DFT results

bare W(110), surface W atom (bonded to 10 W, and to Cl of the adsorbate; level with the adsorbate-free surface's top heavy atom; one of 2 alike) beside reacted AlMe2Cl (split into C2H6Al (on W) and Cl (on W)), coverage 0.88 per nm²
functional: r2SCAN on r2SCAN+rVV10 geometries
remark: other products may be lower
initial-state Bader charge of W (no core hole): 0.09 e
Bader charge on core-ionised W, counting the hole's positive charge: -0.46 e